When [Ru(C6H4O2)(OH)(H2O)3](aq) (octahedral, doublet, ligand bound by 2 phenolic O; ligand, in any protonation state: catecholate) is calculated with ωB97M-V/SMD//B3LYP-D4 with no outer waters, the lowest Wiberg bond order from Ru to the ligand's phenolic O is 0.47, the highest Wiberg bond order from Ru to the ligand's phenolic O is 0.61, the Wiberg bond index (WBI) between Ru and the hydroxo ligand is 0.67, the lowest Ru–H2O bond order (Wiberg) is 0.24 and the max Wiberg BO for Ru–aqua bonds is 0.26.